{"formula": "thermal Ir ALD on Ir(211) using (MeCp)Ir(CHD) followed by HCOOH", "case": "doses: 10 Pa for 2 s then 100 Pa for 10 s, with 5 s purges, chd: 1,3-cyclohexadiene", "xc": "a mean-field microkinetic model on r²SCAN+rVV10//rev-vdW-DF2 (worse than guessing on published processes)", "remark": "this model missed its lab check; every site acts as a step edge in the model; the precursor already loosens a ligand as it lands; the model has no sink for the precursor's carbon, so any that stays limits growth; unlimited, CVD-like growth from an endless supply of gas, with solid C favoured; may be a numerical spike", "net growth per cycle (GPC) of Ir at 200 °C [atoms/nm²]": 0.19}
{"formula": "thermal ALD of IrSi on Si-terminated IrSi(011) (axes b < a < c) from Ir(Me-amd)(CO)2, then SiH2Cl2", "case": "doses: 10 Pa for 2 s then 100 Pa for 10 s, with 5 s purges, Me-amd: N,N'-dimethylacetamidinate", "xc": "a mean-field microkinetic model on r²SCAN+rVV10//rev-vdW-DF2 (worse than guessing on published processes)", "remark": "this model missed its lab check; growth from the precursor alone may be false; the precursor already loosens a ligand as it lands; the model has no sink for the precursor's carbon, so any that stays limits growth; no growth of IrSi, with solid C favoured; that may be false, as this functional puts deposition too far uphill", "net growth per cycle (GPC) of Ir at 100 °C [atoms/nm²]": 0.00, "net growth per cycle (GPC) of Si at 100 °C [atoms/nm²]": 0.00}